| Formula | Space group | Case | Method | Remark | Theoretical energy gap between occupied and unoccupied states [eV] |
|---|---|---|---|---|---|
| Mg6Nb4O15F | Cm | - | GW (G0W0 from r²SCAN) | - | 3.140 |
| NaCl-type gallium mononitride | - | Co(Ga) defect, dopant: Co, 25% | DFT (PBEsol) | doubtful: the moment doesn't fit the electron count, so bands are partly filled on this k-mesh | 0.000 |